CsLaTiO<sub>4</sub> [P4/nmm]; HSE; calculated minimum direct band gap 3.75 eV; crystal density 5.44 g/cc; energy relative to the most stable decomposition products 83 meV per atom
Co<sub>2</sub>MnFe<sub>2</sub>TiO<sub>8</sub> [C2/m]; r²SCAN+U; size of the bipolar splitting 0.00 eV
MnB<sub>2</sub>S<sub>4</sub> [I-4]; r²SCAN; cell volume per atom 16.4 Å³/atom
Eu<sub>2</sub>IF<sub>3</sub> [P4/nmm]; r²SCAN+rVV10; crystal density 6.45 g/cc; energy relative to the most stable decomposition products 7 meV per atom; atomisation energy per atom 5.08 eV/atom
LuSCl [Pmmn], orbitals: Cl Lu S; r²SCAN+rVV10; calculated smallest direct bandgap minus fundamental bandgap of an isolated layer 0.00 eV; isolated-layer ionization energy IE (work function if metallic) 7.02 eV; work function difference ΔΦ between the two faces of a free-standing layer 0.00 eV; calculated band gap shift of the free-standing single layer relative to the bulk 0.19 eV; total magnetic moment per area of an isolated single layer 0 μB per nm²
Zr2Ir6C [Fm-3m], no spin; r²SCAN; ΔH<sub>f</sub> -0.66 eV/atom
Bi<sub>2</sub>InO<sub>4</sub>Cl [P4/mmm]; r²SCAN; rigidity modulus 33 GPa; tensile modulus 88 GPa
Rb<sub>2</sub>K<sub>7</sub>Cl<sub>9</sub> [Amm2]; r²SCAN+rVV10; crystal density 2.03 g/cc; energy relative to the most stable decomposition products 66 meV per atom; atomisation energy per atom 3.33 eV/atom
Na<sub>5</sub>VO<sub>4</sub>(SO<sub>4</sub>) [P2<sub>1</sub>], gap: HSE06, wavelength: 589, thickness: 500; r²SCAN with independent particles and HSE06's gap, at long wavelengths; independent-particle refractive index in the long-wavelength limit 1.58; long-wavelength birefringence in the independent-particle approximation 0.009
HfSeS [R-3m]; r²SCAN+rVV10; ΔH<sub>f</sub> -1.67 eV/atom
Ba<sub>2</sub>ThHfO<sub>6</sub> [I4/m]; r²SCAN; net spin moment 0.00 Bohr magnetons per atom
Pb2Hg4CdF10 [I4/mmm]; r²SCAN; ΔH<sub>f</sub> -1.95 eV/atom
Rb2UBr6 [I4/mmm, tetragonal]; r²SCAN+rVV10; ΔH<sub>f</sub> -1.80 eV/atom
KTi2VO6 [P-1, triclinic]; r²SCAN+rVV10; net spin moment 0.00 Bohr magnetons per atom
Be<sub>3</sub>Sc<sub>2</sub>O<sub>3</sub>(BO<sub>3</sub>)<sub>2</sub> [P3]; r²SCAN; ΔH<sub>f</sub> -3.04 eV/atom
NaNbS<sub>2</sub> [P6<sub>3</sub>/mmc]; r²SCAN; crystal density 4.20 g/cc; energy relative to the most stable decomposition products 6 meV per atom; atomisation energy per atom 4.78 eV/atom